First-principles data

Th2Ta3O11 (space group Cm) by r2SCAN meta-GGA → centroid of the occupied O p-projected density of states -6.42 eV